With r2SCAN, we obtain for a (11-21)-oriented ε-tungsten semicarbide surface (slab: large) a r²SCAN adsorption energy of H2O of -1.04 eV, a r²SCAN adsorption energy of NH3 of -1.46 eV and an E_ads(H2O) − E_ads(NH3) (r2SCAN) of 0.42 eV.

With r2SCAN, we obtain for a (001)-oriented WGe surface in #129 (slab: large) a r²SCAN adsorption energy of H2O of -0.17 eV, a r²SCAN adsorption energy of NH3 of -0.35 eV and an E_ads(H2O) − E_ads(NH3) (r2SCAN) of 0.19 eV.

Calculations on Mg2Co5SiB2 in #127 with r2SCAN (remark: −1.12 eV on another face) yield a r²SCAN adsorption energy of H2O of -0.87 eV.

Calculations on the (110) surface of Mn5Co24 in I-43m with r2SCAN yield a r²SCAN adsorption energy of H2O of -0.68 eV, a r²SCAN adsorption energy of NH3 of -0.96 eV and an E_ads(H2O) − E_ads(NH3) (r2SCAN) of 0.28 eV.

Calculations on the (10-10) surface of WMoC2 in P-6m2 (slab: large) with r2SCAN yield a r²SCAN adsorption energy of H2O of -1.16 eV, a r²SCAN adsorption energy of NH3 of -1.31 eV and an E_ads(H2O) − E_ads(NH3) (r2SCAN) of 0.15 eV.

With r2SCAN, we obtain for a (0001)-oriented Re3Ir surface in #194 (slab: large) a r²SCAN adsorption energy of H2O of -0.67 eV, a r²SCAN adsorption energy of NH3 of -1.16 eV and an E_ads(H2O) − E_ads(NH3) (r2SCAN) of 0.49 eV.

Calculations on a (210)-oriented orthorhombic dinickel silicide surface (slab: large) with r2SCAN yield a r²SCAN adsorption energy of H2O of -0.46 eV, a r²SCAN adsorption energy of NH3 of -0.92 eV and an E_ads(H2O) − E_ads(NH3) (r2SCAN) of 0.46 eV.

Calculations on the (111) surface of Ni13Ir8Al2B6 in Fm-3m (slab: large) with r2SCAN yield a r²SCAN adsorption energy of H2O of -0.79 eV.

With r2SCAN, we obtain for a (111)-oriented Ni7Pt surface in #225 a r²SCAN adsorption energy of H2O of -0.49 eV, a r²SCAN adsorption energy of NH3 of -0.95 eV and an E_ads(H2O) − E_ads(NH3) (r2SCAN) of 0.46 eV.